## gas-phase reaction C6H5NH2 + Si(OH)(OSiH3)3 → H2O + Si(OSiH3)3(NHC6H5), second reactant: a molecular model of a lone silanol; surface modeled: silica
ωB97X-D3(BJ) results
entropy of activation at 298 K with respect to the free reactants (singlet channel, 1 bar standard state): -237.3 J/(mol K)
zero-point energy correction to the activation enthalpy from separated reactants (singlet pathway): 0.0 kJ mol⁻¹

## MoCl5(ads) on Si0.5Ge0.5(100)-(2×1)-H, with two H per dimer, one on each atom, coverage 0.82 per nm², intact
ωB97M-V//r²SCAN+rVV10 results
remark: not checked against measurements; one random arrangement of the alloy; a bond of the surface opens
adsorption energy, negative when adsorption is favourable: -1.21 eV

## Ga–Lu pair (neutral atoms, isolated), lowest electronic state found, relative to the separate atoms
scalar-relativistic LDA results
remark: not checked against measurements
interatomic potential energy U(r) at r = 1.4 Å: 27.26 eV
interatomic potential energy U(r) at r = 1.5 Å: 17.83 eV
interatomic potential energy U(r) at r = 1.6 Å: 11.54 eV
interatomic potential energy U(r) at r = 1.8 Å: 4.478 eV
interatomic potential energy U(r) at r = 2 Å: 0.783 eV
interatomic potential energy U(r) at r = 2.2 Å: -1.104 eV

## the gas-phase reaction BiMe2(OtBu) → BiMe2 + OtBu
ωB97M-V//PBE0-D3(BJ) results
remark: not checked against measurements
BDE at 298 K: 254.4 kJ mol⁻¹
Gibbs free energy of reaction at 298 K and 1 bar: 202 kJ mol⁻¹
Gibbs free energy of reaction at 500 K and 1 bar: 164 kJ mol⁻¹
Gibbs free energy of reaction at 700 K and 1 bar: 127 kJ mol⁻¹